Calculated properties

Formula	Case	Theory	Remark	Thermodynamic threshold (T = 0 K) [eV]
gas-phase ion-pair formation e⁻ + InMe2(NC4H8) → InMe2⁻ + NC4H8⁺ (rearranged) + e⁻	ligand: pyrrolidino	ωB97M-V//ωB97X-D3(BJ)	not checked against measurements	6.61
gas-phase dissociative electron attachment e⁻ + TiF4(py) → TiF3(py)⁻ + F	py: pyridine	r2SCAN-D4//ωB97X-D3(BJ)	not checked against measurements; a ground state's spin is unsure	4.62
electron-induced dipolar dissociation of gaseous HfCl4(CO) into Cl⁻ and HfCl3(CO)⁺	-	PBE0-D3(BJ)//ωB97X-D3(BJ)	not checked against measurements	8.26
gas-phase ion-pair formation e⁻ + Mg(OMe) → Mg⁺ + OCH3⁻ + e⁻	-	CCSD(T)//ωB97X-D3(BJ)	not checked against measurements	8.64
gas-phase dissociative electron attachment e⁻ + B(OiPr) → B + OiPr⁻	-	CCSD(T)//ωB97X-D3(BJ)	not checked against measurements	4.46
gas-phase dissociative ionization e⁻ + Hf(NH2)2(NMe2)2 → Hf(NH2)(NMe2)2⁺ + NH2 + 2 e⁻	-	PBE0-D3(BJ)//ωB97X-D3(BJ)	not checked against measurements	9.85
gas-phase reaction e + CH2I → CH2 + I⁺ + 2e	-	CCSD(T)//ωB97X-D3(BJ)	not checked against measurements	13.00
gas-phase dissociative ionization e⁻ + BMe2(OH2) → BMe(OH2)⁺ + CH3 + 2 e⁻	-	PBE0-D3(BJ)//ωB97X-D3(BJ)	not checked against measurements	9.60
the gas-phase dissociative ionization e⁻ + MoO2(NMe2)2 → MoO2(NMe2)⁺ + NMe2 + 2 e⁻	-	ωB97M-V//ωB97X-D3(BJ)	not checked against measurements	11.34
the gas-phase ion-pair formation e⁻ + Pt(CO)2(CNMe) → Pt(CO)2⁺ + CNMe⁻ (as loosely held pieces) + e⁻	CNMe: methyl isocyanide	B2GP-PLYP-D3(BJ)//ωB97X-D3(BJ)	not checked against measurements	10.60
the gas-phase dissociative electron attachment e⁻ + AlMe2(PH3) → AlMe(PH3) + CH3⁻	-	r2SCAN-D4//ωB97X-D3(BJ)	not checked against measurements	2.50
gas-phase dissociative ionization e⁻ + MoO(OEt) → MoO⁺ + OEt + 2 e⁻	-	PBE0-D3(BJ)//ωB97X-D3(BJ)	not checked against measurements; a ground state's spin is unsure; a structure keeps a stray imaginary mode	11.95
gas-phase dissociative ionization e⁻ + EtCOOH → CH3CH2CO2 + H⁺ + 2 e⁻	parent molecule: propionic acid	PBE0-D3(BJ)//ωB97X-D3(BJ)	-	18.08
the gas-phase dissociative ionization e⁻ + MoCl2Br → MoCl2 + Br⁺ + 2 e⁻	-	r2SCAN-D4//ωB97X-D3(BJ)	not checked against measurements	15.27
gas-phase dissociative ionization e⁻ + SiMe3(Me-amd) → SiMe2(Me-amd)⁺ + CH3 + 2 e⁻	Me-amd: N,N'-dimethylacetamidinato	r2SCAN-D4//ωB97X-D3(BJ)	not checked against measurements	7.38
gas-phase ion-pair formation e⁻ + SiMe3(NCO) → SiMe3⁺ + NCO⁻ + e⁻	-	ωB97M-V//ωB97X-D3(BJ)	not checked against measurements	7.99
non-resonant production of the fragment ion pair Mg⁺ + NH2⁻ by electron impact on gaseous Mg(NH2)	-	PBE0-D3(BJ)//ωB97X-D3(BJ)	not checked against measurements	8.94
AsBr⁺ formation from gas-phase AsOBr (e⁻ + AsOBr → AsBr⁺ + O + 2e⁻)	-	CCSD(T)//ωB97X-D3(BJ)	not checked against measurements	13.90
P(SiH3)⁺ (isomerized) + SiH3 + 2e⁻ channel in electron-impact ionization of gas-phase P(SiH3)2	-	B2GP-PLYP-D3(BJ)//ωB97X-D3(BJ)	not checked against measurements	10.86
gas-phase DEA channel SnF(NH2)2 + e⁻ → SnF(NH2) + NH2⁻	-	B2GP-PLYP-D3(BJ)//ωB97X-D3(BJ)	not checked against measurements	0.40
electron-induced dipolar dissociation of gaseous AsO2F into F⁻ and AsO2⁺	-	PBE0-D3(BJ)//ωB97X-D3(BJ)	not checked against measurements	11.20
gas-phase dissociative ionization e⁻ + GaMe(SH) → Ga(SH)⁺ + CH3 + 2 e⁻	-	PBE0-D3(BJ)//ωB97X-D3(BJ)	not checked against measurements	10.01
gas-phase dissociative ionization e⁻ + ZnCl(OEt) → ZnCl + OEt⁺ (rearranged) + 2 e⁻	-	r2SCAN-D4//ωB97X-D3(BJ)	not checked against measurements	9.75
gas-phase dissociative electron attachment e⁻ + ZrCl2(NEtMe) → ZrCl2 + NEtMe⁻	-	PBE0-D3(BJ)//ωB97X-D3(BJ)	not checked against measurements	3.51